CoNiPt2 (P4/mmm) / RPA@PBEsol (remark: doubtful: it includes the strain energy of another functional's geometry) / mixing enthalpy with respect to P4/mmm CoPt and P4/mmm NiPt -4.797 meV atom⁻¹